Simulation summary

compound & symmetry & system & method & result \\
\hline
disilicon dinitride oxide & Cmc2$_{1}$ & (010) surface plane, 5.5 Å thin film & HSE06@PBE & electron affinity 3.15 eV \\
Ge1 Mg6 Si1 Sn1 & Imm2 & - & PET-OMat-S (machine-learned potential) & volume 23.2 Å³/atom \\